First-principles data

When CaNiIn2 (Cmcm) (r2SCAN structure, axes a < c < b) is calculated with r2SCAN + SOC + Boltzmann transport with a constant mean free path (remark: the same calculation in r2SCAN missed its lab check; a component's sign depends on the scattering that is assumed), the ordinary weak-field Hall coefficient at 295 K (negative if electron-like) (field along a) is -0.253 ×10⁻¹⁰ m³/C, the ordinary weak-field Hall coefficient at 295 K (negative if electron-like) (field along b) is 3.34 ×10⁻¹⁰ m³/C, the ordinary weak-field Hall coefficient at 295 K (negative if electron-like) (field along c) is -1.60 ×10⁻¹⁰ m³/C and the ordinary weak-field Hall coefficient at 295 K (negative if electron-like) (averaged over directions) is 0.497 ×10⁻¹⁰ m³/C. When HfNi3 (P63/mmc) (r2SCAN structure) is calculated with LAK + Boltzmann transport with a constant relaxation time (remark: the same calculation in r2SCAN missed its lab check on Hall coefficients for a constant mean free path; the mean Hall coefficient's sign depends on the scattering that is assumed; so anisotropic that a polycrystal's value can lie far from the mean), the ordinary weak-field Hall coefficient at 295 K (negative if electron-like) (field along a) is 29.9 ×10⁻¹⁰ m³/C, the ordinary weak-field Hall coefficient at 295 K (negative if electron-like) (field along c) is 62.7 ×10⁻¹⁰ m³/C and the ordinary weak-field Hall coefficient at 295 K (negative if electron-like) (averaged over directions) is 40.8 ×10⁻¹⁰ m³/C. We ran PBEsol + Boltzmann transport with a constant mean free path on Chevrel-phase TlMo6Se8 (r2SCAN-optimized geometry) (remark: the same calculation in r2SCAN missed its lab check; a component's sign depends on the scattering that is assumed) and found that its ordinary weak-field Hall coefficient at 295 K (negative if electron-like) (field along a) is 5.38 ×10⁻¹⁰ m³/C, its ordinary weak-field Hall coefficient at 295 K (negative if electron-like) (field along c) is -4.79 ×10⁻¹⁰ m³/C and its ordinary weak-field Hall coefficient at 295 K (negative if electron-like) (averaged over directions) is 1.99 ×10⁻¹⁰ m³/C. When Sc5Pd4Si6 (Immm) (r2SCAN structure, axes a < b < c) is calculated with HSE06 + Boltzmann transport with a constant mean free path (remark: the same calculation in r2SCAN missed its lab check; so anisotropic that a polycrystal's value can lie far from the mean), the ordinary weak-field Hall coefficient at 295 K (negative if electron-like) (field along a) is -4.36 ×10⁻¹⁰ m³/C, the ordinary weak-field Hall coefficient at 295 K (negative if electron-like) (field along b) is 9.03 ×10⁻¹⁰ m³/C, the ordinary weak-field Hall coefficient at 295 K (negative if electron-like) (field along c) is 10.3 ×10⁻¹⁰ m³/C and the ordinary weak-field Hall coefficient at 295 K (negative if electron-like) (averaged over directions) is 5.01 ×10⁻¹⁰ m³/C. We ran HSE06 + Boltzmann transport with a constant mean free path on HfOs (Pm-3m) (r2SCAN-optimized geometry) (remark: the same calculation in r2SCAN missed its lab check) and found that its ordinary weak-field Hall coefficient at 295 K (negative if electron-like) is 8.02 ×10⁻¹⁰ m³/C. When SrPtGe3 (I4mm) (r2SCAN structure) is calculated with r2SCAN + Boltzmann transport with a constant mean free path (remark: this method missed its lab check; the bands' parts of the mean Hall coefficient nearly cancel, so unequal scattering could change even its sign), the ordinary weak-field Hall coefficient at 295 K (negative if electron-like) (field along a) is 0.422 ×10⁻¹⁰ m³/C, the ordinary weak-field Hall coefficient at 295 K (negative if electron-like) (field along c) is 4.37 ×10⁻¹⁰ m³/C and the ordinary weak-field Hall coefficient at 295 K (negative if electron-like) (averaged over directions) is 1.74 ×10⁻¹⁰ m³/C. When LuAgSn (P-62m) (r2SCAN-optimized geometry) is calculated with LAK + Boltzmann transport with a constant relaxation time (remark: the same calculation in r2SCAN missed its lab check on Hall coefficients for a constant mean free path; so anisotropic that a polycrystal's value can lie far from the mean), the ordinary weak-field Hall coefficient at 295 K (negative if electron-like) (field along a) is -21.3 ×10⁻¹⁰ m³/C, the ordinary weak-field Hall coefficient at 295 K (negative if electron-like) (field along c) is 77.5 ×10⁻¹⁰ m³/C and the ordinary weak-field Hall coefficient at 295 K (negative if electron-like) (averaged over directions) is 11.7 ×10⁻¹⁰ m³/C. We ran r2SCAN + SOC + Boltzmann transport with a constant mean free path on LuCuSn (P63/mmc) (r2SCAN-optimized geometry) (remark: the same calculation in r2SCAN missed its lab check; the mean Hall coefficient's sign depends on the scattering that is assumed) and found that its ordinary weak-field Hall coefficient at 295 K (negative if electron-like) (field along a) is -1.02 ×10⁻¹⁰ m³/C, its ordinary weak-field Hall coefficient at 295 K (negative if electron-like) (field along c) is -1.28 ×10⁻¹⁰ m³/C and its ordinary weak-field Hall coefficient at 295 K (negative if electron-like) (averaged over directions) is -1.11 ×10⁻¹⁰ m³/C. We ran LAK + Boltzmann transport with a constant mean free path on CaCd2 (P63/mmc) (r2SCAN-optimized geometry) (remark: the same calculation in r2SCAN missed its lab check) and found that its ordinary weak-field Hall coefficient at 295 K (negative if electron-like) (field along a) is 13.1 ×10⁻¹⁰ m³/C, its ordinary weak-field Hall coefficient at 295 K (negative if electron-like) (field along c) is 2.86 ×10⁻¹⁰ m³/C and its ordinary weak-field Hall coefficient at 295 K (negative if electron-like) (averaged over directions) is 9.66 ×10⁻¹⁰ m³/C. We ran LAK + Boltzmann transport with a constant mean free path on Zr5Pb3Si (P63/mcm) (r2SCAN-optimized geometry) (remark: the same calculation in r2SCAN missed its lab check; the mean Hall coefficient's sign depends on the scattering that is assumed) and found that its ordinary weak-field Hall coefficient at 295 K (negative if electron-like) (field along a) is 0.444 ×10⁻¹⁰ m³/C, its ordinary weak-field Hall coefficient at 295 K (negative if electron-like) (field along c) is 3.49 ×10⁻¹⁰ m³/C and its ordinary weak-field Hall coefficient at 295 K (negative if electron-like) (averaged over directions) is 1.46 ×10⁻¹⁰ m³/C. We ran LAK + Boltzmann transport with a constant relaxation time on Zr5CSb3 (P63/mcm) (r2SCAN structure) (remark: the same calculation in r2SCAN missed its lab check on Hall coefficients for a constant mean free path) and found that its ordinary weak-field Hall coefficient at 295 K (negative if electron-like) (field along a) is -4.39 ×10⁻¹⁰ m³/C, its ordinary weak-field Hall coefficient at 295 K (negative if electron-like) (field along c) is -24.2 ×10⁻¹⁰ m³/C and its ordinary weak-field Hall coefficient at 295 K (negative if electron-like) (averaged over directions) is -11.0 ×10⁻¹⁰ m³/C. We ran r2SCAN + SOC + Boltzmann transport with a constant relaxation time on ScRu6P4 (P-6m2) (r2SCAN-optimized geometry) (remark: the same calculation in r2SCAN missed its lab check on Hall coefficients for a constant mean free path; a component's sign depends on the scattering that is assumed; so anisotropic that a polycrystal's value can lie far from the mean) and found that its ordinary weak-field Hall coefficient at 295 K (negative if electron-like) (field along a) is -0.730 ×10⁻¹⁰ m³/C, its ordinary weak-field Hall coefficient at 295 K (negative if electron-like) (field along c) is 4.57 ×10⁻¹⁰ m³/C and its ordinary weak-field Hall coefficient at 295 K (negative if electron-like) (averaged over directions) is 1.03 ×10⁻¹⁰ m³/C. We ran PBEsol + Boltzmann transport with a constant mean free path on tetragonal palladium oxide (r2SCAN-optimized geometry) (remark: the same calculation in r2SCAN missed its lab check; it has a gap, or nearly one, in some functional, so may be no metal; the mean Hall coefficient's sign depends on the scattering that is assumed) and found that its ordinary weak-field Hall coefficient at 295 K (negative if electron-like) (field along a) is -4.06 ×10⁻¹⁰ m³/C, its ordinary weak-field Hall coefficient at 295 K (negative if electron-like) (field along c) is 12.4 ×10⁻¹⁰ m³/C and its ordinary weak-field Hall coefficient at 295 K (negative if electron-like) (averaged over directions) is 1.42 ×10⁻¹⁰ m³/C. We ran PBEsol + Boltzmann transport with a constant relaxation time on MgGa2 (P63/mmc) (r2SCAN-optimized geometry) (remark: the same calculation in r2SCAN missed its lab check on Hall coefficients for a constant mean free path) and found that its ordinary weak-field Hall coefficient at 295 K (negative if electron-like) (field along a) is -3.17 ×10⁻¹⁰ m³/C, its ordinary weak-field Hall coefficient at 295 K (negative if electron-like) (field along c) is -1.72 ×10⁻¹⁰ m³/C and its ordinary weak-field Hall coefficient at 295 K (negative if electron-like) (averaged over directions) is -2.69 ×10⁻¹⁰ m³/C. We ran LAK + Boltzmann transport with a constant relaxation time on Rh2B (Pnma) (r2SCAN structure, axes b < a < c) (remark: the same calculation in r2SCAN missed its lab check on Hall coefficients for a constant mean free path; a component's sign depends on the scattering that is assumed) and found that its ordinary weak-field Hall coefficient at 295 K (negative if electron-like) (field along a) is -1.04 ×10⁻¹⁰ m³/C, its ordinary weak-field Hall coefficient at 295 K (negative if electron-like) (field along b) is -2.69 ×10⁻¹⁰ m³/C, its ordinary weak-field Hall coefficient at 295 K (negative if electron-like) (field along c) is 1.45 ×10⁻¹⁰ m³/C and its ordinary weak-field Hall coefficient at 295 K (negative if electron-like) (averaged over directions) is -0.760 ×10⁻¹⁰ m³/C. When Au2PbP2 (Cmcm) (DFT-r2SCAN optimised structure, a0 < c0 < b0) is calculated with r2SCAN + Boltzmann transport with a constant mean free path (remark: this method missed its lab check; the bands' parts of the mean Hall coefficient nearly cancel, so unequal scattering could change even its sign), the ordinary weak-field Hall coefficient at 295 K (negative if electron-like) (field along a) is 2.29 ×10⁻¹⁰ m³/C, the ordinary weak-field Hall coefficient at 295 K (negative if electron-like) (field along b) is -0.387 ×10⁻¹⁰ m³/C, the ordinary weak-field Hall coefficient at 295 K (negative if electron-like) (field along c) is 1.38 ×10⁻¹⁰ m³/C and the ordinary weak-field Hall coefficient at 295 K (negative if electron-like) (averaged over directions) is 1.09 ×10⁻¹⁰ m³/C. We ran r2SCAN + Boltzmann transport with a constant mean free path on HfGa2 (I41/amd) (r2SCAN-optimized geometry) (remark: this method missed its lab check; a component's sign depends on the scattering that is assumed; the bands' parts of the mean Hall coefficient nearly cancel, so unequal scattering could change even its sign) and found that its ordinary weak-field Hall coefficient at 295 K (negative if electron-like) (field along a) is 0.760 ×10⁻¹⁰ m³/C, its ordinary weak-field Hall coefficient at 295 K (negative if electron-like) (field along c) is 1.99 ×10⁻¹⁰ m³/C and its ordinary weak-field Hall coefficient at 295 K (negative if electron-like) (averaged over directions) is 1.17 ×10⁻¹⁰ m³/C. When LiLuSn (P63mc) (r2SCAN-optimized geometry) is calculated with PBEsol + Boltzmann transport with a constant mean free path (remark: the same calculation in r2SCAN missed its lab check; a component's sign depends on the scattering that is assumed), the ordinary weak-field Hall coefficient at 295 K (negative if electron-like) (field along a) is -1.14 ×10⁻¹⁰ m³/C, the ordinary weak-field Hall coefficient at 295 K (negative if electron-like) (field along c) is 4.75 ×10⁻¹⁰ m³/C and the ordinary weak-field Hall coefficient at 295 K (negative if electron-like) (averaged over directions) is 0.820 ×10⁻¹⁰ m³/C. When Sr3Ir4Sn4 (I-43m) (r2SCAN-optimized geometry) is calculated with PBEsol + Boltzmann transport with a constant mean free path (remark: the same calculation in r2SCAN missed its lab check; the mean Hall coefficient's sign depends on the scattering that is assumed), the ordinary weak-field Hall coefficient at 295 K (negative if electron-like) is 1.50 ×10⁻¹⁰ m³/C. When HfPdSi (Pnma) (r2SCAN structure, axes b < a < c) is calculated with HSE06 + Boltzmann transport with a constant mean free path (remark: the same calculation in r2SCAN missed its lab check; its Fermi surface is small, so slight doping could change this greatly; the mean Hall coefficient's sign depends on the scattering that is assumed), the ordinary weak-field Hall coefficient at 295 K (negative if electron-like) (field along a) is -12.4 ×10⁻¹⁰ m³/C, the ordinary weak-field Hall coefficient at 295 K (negative if electron-like) (field along b) is 101 ×10⁻¹⁰ m³/C, the ordinary weak-field Hall coefficient at 295 K (negative if electron-like) (field along c) is 62.2 ×10⁻¹⁰ m³/C and the ordinary weak-field Hall coefficient at 295 K (negative if electron-like) (averaged over directions) is 50.1 ×10⁻¹⁰ m³/C. We ran HSE06 + Boltzmann transport with a constant mean free path on W2CoB2 (Immm) (r2SCAN structure, axes a < b < c) (remark: the same calculation in r2SCAN missed its lab check; the mean Hall coefficient's sign depends on the scattering that is assumed) and found that its ordinary weak-field Hall coefficient at 295 K (negative if electron-like) (field along a) is 0.374 ×10⁻¹⁰ m³/C, its ordinary weak-field Hall coefficient at 295 K (negative if electron-like) (field along b) is -0.594 ×10⁻¹⁰ m³/C, its ordinary weak-field Hall coefficient at 295 K (negative if electron-like) (field along c) is 1.79 ×10⁻¹⁰ m³/C and its ordinary weak-field Hall coefficient at 295 K (negative if electron-like) (averaged over directions) is 0.522 ×10⁻¹⁰ m³/C. When LuOs2Si2 (I4/mmm) (r2SCAN structure) is calculated with r2SCAN + SOC + Boltzmann transport with a constant mean free path (remark: the same calculation in r2SCAN missed its lab check), the ordinary weak-field Hall coefficient at 295 K (negative if electron-like) (field along a) is 1.55 ×10⁻¹⁰ m³/C, the ordinary weak-field Hall coefficient at 295 K (negative if electron-like) (field along c) is 1.93 ×10⁻¹⁰ m³/C and the ordinary weak-field Hall coefficient at 295 K (negative if electron-like) (averaged over directions) is 1.68 ×10⁻¹⁰ m³/C. We ran r2SCAN + Boltzmann transport with a constant relaxation time on L12 Ni3Sn (Pm-3m) (r2SCAN structure) (remark: this method missed its lab check on Hall coefficients for a constant mean free path; the mean Hall coefficient's sign depends on the scattering that is assumed) and found that its ordinary weak-field Hall coefficient at 295 K (negative if electron-like) is -10.4 ×10⁻¹⁰ m³/C. When PdBi (P63/mmc) (r2SCAN structure) is calculated with PBEsol + Boltzmann transport with a constant relaxation time (remark: the same calculation in r2SCAN missed its lab check on Hall coefficients for a constant mean free path), the ordinary weak-field Hall coefficient at 295 K (negative if electron-like) (field along a) is -0.859 ×10⁻¹⁰ m³/C, the ordinary weak-field Hall coefficient at 295 K (negative if electron-like) (field along c) is -1.71 ×10⁻¹⁰ m³/C and the ordinary weak-field Hall coefficient at 295 K (negative if electron-like) (averaged over directions) is -1.14 ×10⁻¹⁰ m³/C. When LaPd2Si2 (I4/mmm) (r2SCAN-optimized geometry) is calculated with PBEsol + Boltzmann transport with a constant mean free path (remark: the same calculation in r2SCAN missed its lab check), the ordinary weak-field Hall coefficient at 295 K (negative if electron-like) (field along a) is 1.60 ×10⁻¹⁰ m³/C, the ordinary weak-field Hall coefficient at 295 K (negative if electron-like) (field along c) is -1.20 ×10⁻¹⁰ m³/C and the ordinary weak-field Hall coefficient at 295 K (negative if electron-like) (averaged over directions) is 0.670 ×10⁻¹⁰ m³/C. We ran PBEsol + Boltzmann transport with a constant mean free path on NiAs-type CuSn (P63/mmc) (r2SCAN structure) (remark: the same calculation in r2SCAN missed its lab check) and found that its ordinary weak-field Hall coefficient at 295 K (negative if electron-like) (field along a) is -0.466 ×10⁻¹⁰ m³/C, its ordinary weak-field Hall coefficient at 295 K (negative if electron-like) (field along c) is -0.980 ×10⁻¹⁰ m³/C and its ordinary weak-field Hall coefficient at 295 K (negative if electron-like) (averaged over directions) is -0.637 ×10⁻¹⁰ m³/C. We ran r2SCAN + SOC + Boltzmann transport with a constant relaxation time on Nb5Ga13 (Cmmm) (r2SCAN structure, axes c < a < b) (remark: the same calculation in r2SCAN missed its lab check on Hall coefficients for a constant mean free path; so anisotropic that a polycrystal's value can lie far from the mean) and found that its ordinary weak-field Hall coefficient at 295 K (negative if electron-like) (field along a) is 2.73 ×10⁻¹⁰ m³/C, its ordinary weak-field Hall coefficient at 295 K (negative if electron-like) (field along b) is 7.84 ×10⁻¹⁰ m³/C, its ordinary weak-field Hall coefficient at 295 K (negative if electron-like) (field along c) is 5.08 ×10⁻¹⁰ m³/C and its ordinary weak-field Hall coefficient at 295 K (negative if electron-like) (averaged over directions) is 5.22 ×10⁻¹⁰ m³/C. We ran PBEsol + Boltzmann transport with a constant mean free path on orthorhombic platinum dibismuthide (r2SCAN-relaxed structure, a < b < c) (remark: the same calculation in r2SCAN missed its lab check; without dispersion, so weakly bound layers or chains may lie too far apart) and found that its ordinary weak-field Hall coefficient at 295 K (negative if electron-like) (field along a) is -0.280 ×10⁻¹⁰ m³/C, its ordinary weak-field Hall coefficient at 295 K (negative if electron-like) (field along b) is -6.87 ×10⁻¹⁰ m³/C, its ordinary weak-field Hall coefficient at 295 K (negative if electron-like) (field along c) is -5.78 ×10⁻¹⁰ m³/C and its ordinary weak-field Hall coefficient at 295 K (negative if electron-like) (averaged over directions) is -4.31 ×10⁻¹⁰ m³/C. When YRe4Si2 (P42/mnm) (r2SCAN-optimized geometry) is calculated with PBEsol + Boltzmann transport with a constant mean free path (remark: the same calculation in r2SCAN missed its lab check; so anisotropic that a polycrystal's value can lie far from the mean), the ordinary weak-field Hall coefficient at 295 K (negative if electron-like) (field along a) is -0.005 ×10⁻¹⁰ m³/C, the ordinary weak-field Hall coefficient at 295 K (negative if electron-like) (field along c) is 0.725 ×10⁻¹⁰ m³/C and the ordinary weak-field Hall coefficient at 295 K (negative if electron-like) (averaged over directions) is 0.238 ×10⁻¹⁰ m³/C. We ran HSE06 + Boltzmann transport with a constant mean free path on YRhIn (P-62m) (r2SCAN-optimized geometry) (remark: the same calculation in r2SCAN missed its lab check; so anisotropic that a polycrystal's value can lie far from the mean) and found that its ordinary weak-field Hall coefficient at 295 K (negative if electron-like) (field along a) is -1.69 ×10⁻¹⁰ m³/C, its ordinary weak-field Hall coefficient at 295 K (negative if electron-like) (field along c) is -1.80 ×10⁻¹⁰ m³/C and its ordinary weak-field Hall coefficient at 295 K (negative if electron-like) (averaged over directions) is -1.72 ×10⁻¹⁰ m³/C. When Ni3Sn-type ZrNi3 (r2SCAN-optimized geometry) is calculated with HSE06 + Boltzmann transport with a constant mean free path (remark: the same calculation in r2SCAN missed its lab check; a component's sign depends on the scattering that is assumed; so anisotropic that a polycrystal's value can lie far from the mean), the ordinary weak-field Hall coefficient at 295 K (negative if electron-like) (field along a) is -4.00 ×10⁻¹⁰ m³/C, the ordinary weak-field Hall coefficient at 295 K (negative if electron-like) (field along c) is 11.8 ×10⁻¹⁰ m³/C and the ordinary weak-field Hall coefficient at 295 K (negative if electron-like) (averaged over directions) is 1.26 ×10⁻¹⁰ m³/C. We ran LAK + Boltzmann transport with a constant mean free path on ZrCd (P4/nmm) (r2SCAN structure) (remark: the same calculation in r2SCAN missed its lab check; a component's sign depends on the scattering that is assumed) and found that its ordinary weak-field Hall coefficient at 295 K (negative if electron-like) (field along a) is 4.29 ×10⁻¹⁰ m³/C, its ordinary weak-field Hall coefficient at 295 K (negative if electron-like) (field along c) is -0.580 ×10⁻¹⁰ m³/C and its ordinary weak-field Hall coefficient at 295 K (negative if electron-like) (averaged over directions) is 2.67 ×10⁻¹⁰ m³/C.